DFT results

a free-standing (111) film of 5 cation layers cut from monoclinic (P21/c) Hf0.5Zr0.5O2, Hf and Zr in alternate planes, with 2 H2O taken up on each face per 49 Å² cell | PBEsol on r²SCAN+rVV10 geometries (remark: the same calculation in r2SCAN+rVV10 missed its lab check) | E_surf (mean of both faces, relative to the crystal and free H2O at 0 K): 0.29 J/m² | reaction energy per H2O taken up by the bare film (negative if exothermic): -1.606 eV
a free-standing (-111) film of 5 cation layers cut from monoclinic (P21/c) ZrO2, with 2 × (O replaced by 2 F) on each face per 44 Å² cell | r²SCAN+rVV10 (remark: not checked against measurements) | E_surf (mean of both faces, relative to the crystal and free HF and H2O at 0 K): -0.17 J/m² | excess energy over the bulk monoclinic (P21/c) polymorph and free HF and H2O molecules at 0 K: -46.9 meV per cation | energy of the exchange reaction between the bare film and HF, evolving H2O, per O replaced by 2 F (negative if exothermic): -2.122 eV | abs. face-to-face vacuum-level offset: 0.79 eV | ionization energy shift with respect to the bare film (referenced to the bulk band edge, average of both faces): 1.48 eV
free-standing HfO2 slab (parent phase: polar orthorhombic Pca21, orientation: (010), cation layers: 4), polar axis along c, 2 H2O adsorbed on each surface per 26 Å² cell | PBEsol on r²SCAN+rVV10 geometries (remark: the same calculation in r2SCAN+rVV10 missed its lab check) | E_surf (mean of both faces, relative to the crystal and free H2O at 0 K): -0.20 J/m² | reaction energy per H2O taken up by the bare film (negative if exothermic): -1.726 eV